Computed values

K5LiO2S [P4/mmm] | r²SCAN+rVV10 | formation energy -1.33 eV per atom
Mg2NbN3 [C2/m] | r2SCAN meta-GGA | formation energy -1.22 eV per atom
At2SnSr3 [Immm] | r²SCAN+rVV10 | formation energy -1.21 eV per atom
PdRh2Y3 [P4/mmm] | r2SCAN meta-GGA | formation energy -0.88 eV per atom
Zr6PdAl [I4/mmm] | r2SCAN meta-GGA | formation energy -0.25 eV per atom
SrZnS2 [Pnma] | r2SCAN meta-GGA | formation energy -1.64 eV per atom
AsCo6MgP3 [P-6m2] | r2SCAN meta-GGA | formation energy -0.41 eV per atom
Hf4Mn [I4/m] | r2SCAN meta-GGA | formation energy 0.02 eV per atom